Computed values

Crystal, Symmetry, Functional, Result
La7SbP5, Cmcm, r²SCAN+rVV10, centre of gravity of the occupied Sb 5p states with respect to the Fermi energy -2.43 eV; 3p-projected electron count per P site in the occupied bands 3.8; centre of gravity of the occupied P 3p states with respect to the Fermi energy -2.43 eV
YbMg2Sb2, P-3m1, r²SCAN+rVV10, centre of gravity of the occupied Sb 5p states with respect to the Fermi energy -3.16 eV